Simulation summary

TlZnS2 (P-3m1) / r²SCAN+rVV10 / electron effective mass: 0.34 m_0
InGaO3 (R3m) / DFT-r2SCAN / electron effective mass: 0.23 m_0
YSeCl (Pmmn) / r²SCAN+rVV10 / electron effective mass: 1.22 m_0
Cs2Pb2O3 (R-3m) / DFT-r2SCAN / electron effective mass: 0.47 m_0
KFeSeS (C2/m) / DFT-r2SCAN / electron effective mass: 6.00 m_0
CsCl-type SrO / DFT-r2SCAN / electron effective mass: 0.59 m_0; vs measured: SrO (Fm-3m): electron mass 0.77 m_e (polaron, Hall mobility)
TiSn2O4 (P4_2/mbc) / r²SCAN+rVV10 / electron effective mass: 2.03 m_0
CuAuCl4 (C2/c) / DFT-r2SCAN / electron effective mass: 1.01 m_0
Tl2PtHfS4 (I4/mcm) / DFT-PBE / electron effective mass: 0.38 m_0
3R-CuScO2 / DFT-r2SCAN / electron effective mass: 0.76 m_0
Ag2GeS3 (Cmc21) / DFT-r2SCAN / electron effective mass: 0.20 m_0
InSeI (Pnma) / DFT-r2SCAN / electron effective mass: 0.23 m_0
HfPI (Pmmn) / DFT-r2SCAN / electron effective mass: 0.68 m_0
SnGeO3 (R-3) / DFT-r2SCAN / electron effective mass: 0.99 m_0
ZnAlSbSe (Pmn2_1) / DFT-r2SCAN / electron effective mass: 0.14 m_0
Cu3GaTe2I2 (P-4m2) / r²SCAN+rVV10 / electron effective mass: 0.17 m_0